DFT results

Formula & Space group & System & Method & Electron affinity [eV] \\
\hline
(001) Pb$_3$SeTe$_2$ surface & Immm & 20.1 Å film & PBEsol & 4.5 \\